crystal; space group; case; method; distance between the Ru-Ru neighbours that the load stretches most (at 12.5% tensile strain) [Å]; distance between the Ru-Ru neighbours that the load stretches most (at 13.8% tensile strain) [Å]; distance between the Ru-Ru neighbours that the load stretches most (at 15% tensile strain) [Å]
ruthenium; P6_3/mmc, hexagonal; under a constant hydrostatic pressure of 4 GPa, in tension along [2-1-10], other stresses relaxed, stress and strain counted from the hydrostatic state; r²SCAN; 3.030; 3.064; 3.097